gas-phase reaction Nb(NEt2)5 → Nb(NEt2)4 + NEt2 by ωB97M-V//PBE0-D3(BJ) (remark: not checked against measurements) -> enthalpy of bond dissociation at 298 K 188.7 kJ/mol, Gibbs energy change on reaction at 298 K and 1 bar 112 kJ/mol, Gibbs energy change on reaction at 500 K and 1 bar 63 kJ/mol, Gibbs energy change on reaction at 700 K and 1 bar 16 kJ/mol
the gas-phase reaction MoF4(OH) → MoF4 + OH by r2SCAN-D4//PBE0-D3(BJ) (remark: not checked against measurements) -> enthalpy of bond dissociation at 298 K 354.7 kJ/mol
gas-phase reaction ScCp2(CF3) → ScCp2 + CF3 by CCSD(T)//PBE0-D3(BJ) (remark: not checked against measurements) -> enthalpy of bond dissociation at 298 K 341.2 kJ/mol
gas-phase reaction GeMe → Ge + Me by CCSD(T)//PBE0-D3(BJ) -> enthalpy of bond dissociation at 298 K 245.6 kJ/mol